Calculated properties

monoclinic Hf0.5Zr0.5O2 (P21/c) alloyed with La and P at 3.12% and 3.12% of the metal sites, respectively, zero external stress, random alloy modelled by one Hf15Zr15LaPO64 SQS
functional: r2SCAN+rVV10
mean Born effective charge of La: 4.27 e
mean Born effective charge of Hf: 5.22 e
mean Born effective charge of Zr: 5.23 e
mean Born effective charge of P: 4.14 e
mean Born effective charge of O: -2.58 e